Simulation summary

Within r2SCAN+rVV10, one Ni atom on free-standing pristine monolayer 1H-MoSe2 (at the transition state for passing through) is found to have an out-of-plane distance from the centre plane of the sheet of 0.00 angstrom, a Bader effective charge of Ni, positive for electron loss of 0.06 e, a Hirshfeld-partitioned spin magnetization on Ni of 0.00 μ_B, a net spin moment of 0 μ_B, a minimum Ni–Mo distance of 2.25 angstrom and a minimum Ni–Se distance of 2.52 angstrom.
interstitial hydrogen in an a-HfO₂ stack contacted on both sides by TaN(001) electrodes, with an O excess of 4.8 nm⁻² (1.8 Å from the outermost atomic plane of the electrode at interface 1, 8.0×10¹³ cm⁻²) was studied in LAK (remark: one site in one model), where its number of electrons the electrode gains from the defect, from Bader analysis equals -0.43 and its hydrogen Bader charge equals -0.49 e.
A N-on-Ga antisite defect in GaN (charge 0, C3v symmetry, local vibrational mode: the 2nd highest of 4 found about its light atoms, degenerate, in a phonon gap) was studied in r²SCAN (remark: the structure may be metastable in r2SCAN; further local modes may be missing; may depend on the cell's size and k-points), where its fraction of the mode's kinetic energy localized on the defect's N atom equals 0.41, its share of the mode's kinetic energy (on an N 1.55 Å from the defect's N, the highest in share of 3 such) equals 0.21, its share of the mode's kinetic energy (on an N 1.55 Å from the defect's N, the 2nd highest in share of 3 such) equals 0.15, its share of the mode's kinetic energy (on an N 1.55 Å from the defect's N, the 3rd highest in share of 3 such) equals 0.07 and its angle of the mode eigenvector to the crystallographic c axis at the defect's nitrogen atom equals 24 degrees.
Within scalar-relativistic r2SCAN, the isolated neutral Mg–La diatomic system (lowest-energy electronic state found) is found to have an energy spacing of the two most stable electronic configurations identified at an interatomic distance of 2.2 Å of 0.01 eV, an energy spacing of the two most stable electronic configurations identified at an interatomic distance of 2.4 Å of 0.10 eV, an energy spacing of the two most stable electronic configurations identified at an interatomic distance of 2.6 Å of 0.19 eV and an energy spacing of the two most stable electronic configurations identified at an interatomic distance of 2.8 Å of 0.29 eV.
the gas-phase reaction Al(iPr-amd)(CH3)2 → Al(CH3CH(CH3)NC(CH3)NCHCH3)(CH3)2 + CH3 (iPr-amd: N,N'-diisopropylacetamidinate) was studied in r2SCAN-D4//PBE0-D3(BJ) (remark: not checked against measurements), where its reaction enthalpy at 298 K equals 281.6 kJ/mol.
Within r2SCAN+rVV10//rev-vdW-DF2, SiH₄ adspecies on the Si termination of tetragonal MoSi₂(112) (remark: the same calculation in rev-vdW-DF2 missed its lab check) is found to have an adsorption energy E_ads (negative = bound) of -0.22 eV.
Within r2SCAN on HSE06 geometries, a Si interstitial in Si (charge +1, spin 1/2, about C3v symmetry, nucleus: Si with 6 Si at 2.41 to 2.53 Å, part of the defect and with the most spin) (remark: this charge is never the stable one) is found to have a site spin magnetisation (Voronoi-cell integration) of 0.237 electrons.
the reaction CH3OH* → CH2OH* + H* on Ru(0001) precovered with 1.3 PhEt per nm² (1.59 nm² cell, PhEt: ethylbenzene) was studied in rev-vdW-DF2 (remark: not checked against measurements), where its reaction energy relative to isolated adsorbed species, without coadsorbate interactions equals -0.29 eV.